Simulation summary

Within r2SCAN+rVV10, the (20-1) surface of Y2SnTe4 (C2/m) (ending in Te over Y, from the bulk band edges) is found to have an electron affinity of 4.2 eV.